r2SCAN, with a core hole predicts that Al$_{2}$GeSe$_{3}$Br$_{2}$ (P$\bar{3}$m1) (element: Se) has an average Se 3d5/2 binding energy (core-hole method) of 55.47 eV and a range of Se 3d5/2 core-level binding energies across sites of 2.39 eV.